Simulation summary

| crystal | space group | system | theory | remark | result | expt. |
|---|---|---|---|---|---|---|
| Ga$_{3}$AsSb$_{2}$ | #25 | - | r2SCAN | - | formation energy -0.3 eV per atom | - |
| Sc$_{2}$CoIn | #123 | (100)-plane biaxial strain: -1% | PET-OMat-S (machine-learned potential) | - | volume 19 Å³ per atom | - |
| zinc-blende aluminum phosphide | - | +1% equibiaxial strain in (110), other strain components zero | r2SCANh | - | calculated band gap 2.4 eV | unstrained AlP (zincblende, F-43m): band gap 2.42 eV (300 K, indirect) |
| Mg2YPd3 | P4/mmm | - | PBEsol | - | bulk modulus 99 GPa | - |
| Hf$_{2}$ZrPtSe$_{7}$Te | #6 | - | rVV10 | - | formation energy -1.0 eV per atom | - |
| In2Al3P3As2 | R3m | - | HISS | - | calculated smallest direct gap 2.226 eV | - |
| Rb3ClI2 | P-3m1 | - | r2SCAN+D4 | - | hole mass (harmonic mean over directions) 1.475 m_e | - |
| chalcopyrite lithium indium telluride | - | +2.4% equibiaxial strain in (110), other strain components zero | B1WC | - | calculated band gap 2.1 eV | unstrained LiInTe2 (chalcopyrite, I-42d): band gap 1.46 eV |
| CuZr$_{2}$Sb$_{3}$ | #115 | - | LAK | - | density of states within about 0.2 eV of the Fermi level 0.456 states/eV per atom | - |
| ZrAl$_{2}$ (zirconium dialuminide) | #191 | - | CHGNet 0.3.0 (machine-learned potential) | without LO-TO splitting | highest zone-center phonon 289 cm⁻¹ | - |
| MgZnCdO$_{3}$ | #1 | - | PBEsol | doubtful | mean electronic relative permittivity 4.873; long-wavelength refractive index (mean over directions) 2.208 | - |
| Cu$_{2}$HgBrCl$_{2}$I | #1 | (001)-plane biaxial strain: -0.8% | HSE06 | without LO-TO splitting | highest zone-center phonon 216 cm⁻¹ | - |